Simulation summary

- rhombohedral ordered Cd0.2Zn0.8S0.8Se0.2 (R3m): Stillinger-Weber (force field) minimum optical phonon frequency ω_min at the Γ point (imaginary modes negative) 46.16 cm-1
- Sn2GeSi (R3m): GGA-PBE minimum optical phonon frequency ω_min at the Γ point (imaginary modes negative) 45.76 cm-1